Compound & Space group & System & Theory & Remark & Result \\
\hline
Al(CH3)2Cl adsorbed on Al-terminated RuAl(100) precovered with 2.5 Me-amd per nm² & - & 1.61 nm² cell, Me-amd: N,N'-dimethylacetamidinate & rev-vdW-DF2 & this method missed its lab check on clean surfaces; the clean surface's cell may differ in width & ΔΔE_ads vs. clean surface (positive = weaker binding) 0.37 eV \\
the reaction CH3CH(CH2)NH2* → CH2CH(CH2)NH2* + H* on Al-terminated NiAl(100) & - & - & harmonic transition-state theory on optB88-vdW//rev-vdW-DF2 & the same calculation in rev-vdW-DF2 missed its lab check on barriers & log10 k_fwd (s⁻¹) at 200 °C -1.3; log10 k_fwd (s⁻¹) at 300 °C 1.1; log10 k_fwd (s⁻¹) at 400 °C 2.8; log10 kb (s⁻¹ per site, unit coverages) at 300 °C -3.3 \\
mono-Cl-terminated Si(100)-(2×1) (one Cl bonded to each dimer atom) & - & etch step (*O)(*Si)(*SiCl)SiCl + Cl(g) → Si-Cl-Si, with the radical bridging the two atoms whose bond has parted (Cl• breaking the Si-Si dimer bond; O inserted in one of its back bonds), 1.18 nm² surface cell & RPBE//r2SCAN+rVV10 & not checked against measurements; its electronic state is in doubt; without the halogen atom's spin-orbit coupling & ΔE from the separated reactants to the product -0.78 eV \\
C & Fd-3m & interstitial Li at the intrinsic stacking fault on (111), charge +1, relative to its lowest site in the bulk & PBEsol on rescaled r2SCAN geometries (VASP) & not checked against measurements & E_seg (1.0 Å from the fault midplane, coordinated by 6 C) -0.976 eV \\
CHCHC(C)CHCH(ads) → CHCHCCHCH(ads) + C(ads) on HfSi(210) with Si termination, indexed with axes b < c < a & - & - & optB88-vdW//rev-vdW-DF2 & the same calculation in rev-vdW-DF2 missed its lab check; the surface itself rearranges & activation energy from the adsorbed reactant 0.76 eV \\
monoclinic HfO2 & P21/c & La on Hf's site next to Sn on Hf's site, charge -1, atom: O with 3 Hf at 2.04 to 2.16 Å, 2.7 Å from the defect & PBEsol ΔSCF on r2SCAN geometries & such values missed their lab check & oxygen 1s core-electron binding energy minus its value at the same site in the defect-free lattice -0.86 eV; O 1s binding energy minus its site-averaged value in the defect-free lattice -0.62 eV \\
bare (111)-oriented silver surface & - & ordered monolayer of the sulfonic acid C8H18O3S (R-SO3H → RSO3* + ½ H2, R = octyl), molecules packed at 3.97 per nm², 2 to a cell & optB88-vdW on rev-vdW-DF2 geometries & not checked against measurements & reaction energy per molecule relative to the uncoated surface and gas-phase molecules (negative = favorable) -1.79 eV \\
gallium zinc oxide (amorphous, 1 Ga per 1 Zn) & - & O atom (bonded to 3 Ga and 1 Zn; to 2 Ga and 1 Zn without the defect; 2.47 Å from the defect) at an O vacancy holding one H (charge -1; as H on metal; the missing O was bonded to 2 Ga and 1 Zn; nearest metals Zn at 1.7 Å, Ga at 1.9 Å, Zn at 2.5 Å, Zn at 3.0 Å and Ga at 3.1 Å) & r2SCAN meta-GGA & such values missed their lab check; a learned potential made the glass; metals trap two of the electrons; includes a lasting rearrangement of the glass; the sign means little, as η is near 1 & C_Q(¹⁷O) -3.63 MHz; asymmetry ηQ of the quadrupole coupling tensor 0.93 \\